* As3 Ga5 Sb2 (space group Imm2, orthorhombic): DFT (r2SCAN) (remark: without LO-TO splitting) maximum zone-center phonon frequency (no LO-TO splitting) 260 1/cm
* SeO3 (space group R-3c): hybrid DFT (HSE06) computed E$_{g}$ 2.2 eV
* As1 Ga1 In5 P5 (space group P3m1, trigonal): GFN1-xTB (tight binding) modulus of rigidity (Hill average) 23.35 GPa, Hill-averaged Young's modulus 62.68 GPa, C11 98.58 GPa, C12 51.55 GPa, C13 44.52 GPa, C33 117.5 GPa
* Ga4 S1 Sb2 Sn1 (space group I$\bar{4}$2m, tetragonal): PET-OMAD-S (machine-learned potential) modulus of rigidity (Hill average) 26.06 GPa, Hill-averaged Young's modulus 66.18 GPa, C11 72.28 GPa, C12 37.68 GPa, C13 35.73 GPa, C33 68.88 GPa